When the (312) surface of V4Co5Sb5 (I-4) (ending in CoSb over V4Co3Sb4) is calculated with r2SCAN, the work function is 4.44 eV.
When the (10-12) surface of Ca2CuZn2P3 (No. 194) (top layer half a plane of Ca, then Cu (out of CuP2), 2 P (out of CuP2), Zn, half a plane of Ca and Zn) is calculated with r2SCAN, the tensile surface stress averaged over directions is -0.2 N/m.
When the (112) surface of Ba3Cu2O5 (No. 71) (top layer half a plane of BaO, then Cu) is calculated with r2SCAN, the outer atoms move out from slab middle (O) is -0.18 Å and the outer atoms move out from slab middle (Ba) is -0.10 Å.
We ran r2SCAN+rVV10 with HSE06 band edges on a missing magnesium atom (V_Mg) in Ba2MgBi2 (No. 36) (remark: further charges may be stable) and found that its transition level above valence band (-1/-2) is 0.16 eV and its transition level below conduction band (-1/-2) is 0.80 eV.
We ran r2SCAN on the (110) surface of α-Gd2NCl3 (top layer half a plane of Cl, then Cl, pattern: 2 of 2 that end so) and found that its surface energy is 0.36 J/m2.
When a nitrogen self-interstitial (N_i) in CaCuN (No. 131) is calculated with r2SCAN with HSE06 band edges (remark: further charges may be stable), the unpaired electrons (charge 0) is 1 and the unpaired electrons (charge -1) is 0.00.
We ran r2SCAN+rVV10 on PuI2 (No. 186) and found that its formation energy is -1.38 eV/atom.
When Mg on Na's site in Na4CdU3N8 (R-3m) (site 3a at 0 0 0) is calculated with HSE06 (remark: further charges may be stable), the transition level above valence band (+1/0) is 1.31 eV and the transition level below conduction band (+1/0) is 0.96 eV.
We ran r2SCAN+rVV10 on a random solid solution of Pd0.5Ni0.5Te2 (No. 164) and found that its volume is 23.6 Å³/atom.
When the (110) surface of MgCd2O3 (Cmc21) (ending in MgCdO over O, from the bulk band edges) is calculated with r2SCAN, the electron affinity is 4.61 eV.
We ran r2SCAN on the (110) surface of MgCu4Sn-type LaMgNi4 (top layer half a plane of Ni, then LaMgNi2) and found that its tensile surface stress averaged over directions is 1.9 N/m.
We ran r2SCAN on the (110) surface of Li2PdSb (No. 216) (top layer Li2PdSb, then Li2PdSb) and found that its work function is 4.12 eV.
We ran r2SCAN with HSE06 band edges on Sb on Sn's site in Ca2Sn (Pnma) (remark: further charges may be stable) and found that its transition level above valence band (+1/0) is 0.39 eV and its transition level below conduction band (+1/0) is 0.01 eV.
We ran r2SCAN on a self-trapped hole (STH) in Ba4Zr3O10 (No. 139) and found that its trapping energy is 0.51 eV, its level above valence band is 1.55 eV, its distortion energy is 1.04 eV and its hopping barrier is 0.10 eV.
We ran r2SCAN+rVV10 with HSE06 band edges on a missing arsenic atom (V_As) in InGa2As3 (No. 9) (site 4a at 0.36 0.41 0.11, in the growth that favours it most) and found that its formation energy with Fermi level at valence band top (charge +3) is 2.32 eV, its formation energy with Fermi level at valence band top (charge +1) is 1.59 eV, its formation energy with Fermi level at valence band top (charge 0) is 2.10 eV, its formation energy with Fermi level at valence band top (charge -1) is 2.69 eV, its formation energy with Fermi level at valence band top (charge -2) is 3.99 eV and its formation energy with Fermi level at valence band top (charge -3) is 5.33 eV.
We ran DD-RSH-CAM on Y vacancy in LaYZn2As2O2 (P4mm) and found that its transition level above valence band (0/-1) is 0.01 eV, its transition level below conduction band (0/-1) is 1.77 eV, its transition level above valence band (-1/-2) is 0.06 eV, its transition level below conduction band (-1/-2) is 1.72 eV, its transition level above valence band (-2/-3) is 0.13 eV and its transition level below conduction band (-2/-3) is 1.65 eV.
We ran CCSD(T) embedded in RPA+ on migration of the silicon interstitial in zinc-blende boron monoarsenide (q = 0) (remark: The region's orbitals weren't clearly set apart from the rest in both structures, so the two regions may not be alike; this method missed its lab check) and found that its migration barrier (in all three dimensions) is 1.94 eV.
When cobalt replacing hafnium (Co_Hf) in Er2HfS5 (No. 62) (in the growth that favours it most) is calculated with r2SCAN with HSE06 band edges, the formation energy with Fermi level in mid gap is 1.50 eV.
We ran r2SCAN on the (10-10) surface of MgZn2-type TbTc2 (top layer Tb2Tc, then 2 Tc) and found that its work function is 3.09 eV.
When La migration by the vacancy mechanism in LaSiP3 (P21/c) (charge: 3, path: the easiest that leads in all three directions) is calculated with r2SCAN on a learned potential's paths, the migration barrier in all three directions is 3.73 eV.
We ran HSE06 on iodine replacing selenium (I_Se) in InSbSe (No. 8) (site 2a at 0.89 0 0.22) (remark: further charges may be stable) and found that its transition level above valence band (+1/-1) is 1.38 eV and its transition level below conduction band (+1/-1) is 0.13 eV.
When a neutral Ga vacancy in KGaH2 (Cmcm) (Ga-rich) is calculated with r2SCAN, the formation energy is 2.13 eV.
We ran r2SCAN on the (001) surface of SrZnO2 (strontium zincate) (No. 62) (top layer O, then SrZn) and found that its theoretical gap at face is 2.47 eV.
When O on F's site in AgBiF4 (P4/mmm) is calculated with r2SCAN with HSE06 band edges (remark: further charges may be stable), the emission width at 300 K (electron capture at charge 0) is 0.67 eV.
When a missing tellurium atom (V_Te) in Sr2MgTeO6 (No. 12) is calculated with r2SCAN with HSE06 band edges, the transition level above valence band (+4/+3) is 0.22 eV, the transition level below conduction band (+4/+3) is 4.37 eV, the transition level above valence band (+3/+2) is 1.05 eV, the transition level below conduction band (+3/+2) is 3.54 eV, the transition level above valence band (-1/-2) is 2.42 eV and the transition level below conduction band (-1/-2) is 2.17 eV.
When an oxygen self-interstitial (O_i) in Ga2GeO5 (No. 63) is calculated with HSE06, the transition level above valence band (0/-2) is 2.46 eV and the transition level below conduction band (0/-2) is 2.08 eV.
When HfNb2C3 (No. 164) is calculated with r2SCAN, the states at Fermi level with spin-orbit coupling is 0.26 per eV per atom and the cohesive energy with spin-orbit coupling is 7.73 eV/atom.
We ran HSE06 on cerium replacing zirconium (Ce_Zr) in HfZrO4 (hafnium zirconate) (No. 4) and found that its transition level above valence band (0/-1) is 3.37 eV, its transition level below conduction band (0/-1) is 2.37 eV, its transition level above valence band (-1/-2) is 5.61 eV and its transition level below conduction band (-1/-2) is 0.13 eV.
When the (01-12) surface of Sc4Ir3Zn (No. 166) (top layer half a plane of IrZn, then 2 Sc) is calculated with r2SCAN, the mean surface energy is 1.85 J/m² and the mean tensile surface stress averaged over directions is 2.4 N/m.
We ran r2SCAN+rVV10 with HSE06 band edges on lithium replacing magnesium (Li_Mg) in struvite (NH4MgPO4·6H2O) (remark: further charges may be stable) and found that its emission width at 300 K (electron capture at charge 0) is 1.43 eV.
When a dilute Co impurity in V5SiC2 (No. 140) is calculated with r2SCAN (remark: it replaces Si; with a chemical potential of -1.33 eV for the replaced atom), the heat of solution from its element is 0.89 eV.
When a neutral B vacancy in Mg2Ir5GeB2 (P4/mbm) (B-rich) is calculated with r2SCAN, the unrelaxed formation energy is 1.63 eV and the change of net moment is 0.0 μB.